Calculated properties

Crystal  Symmetry  Theory  Remark  Excess enthalpy over a mechanical mixture of P-62m Mg₃RuPd₂Ge₃ and P-62m Mg₃RuPd₂In₃ [meV per atom]
Mg₃RuPd₂InGe₂  Amm2  optB88-vdW  doubtful: it includes the strain energy of another functional's geometry  -3.313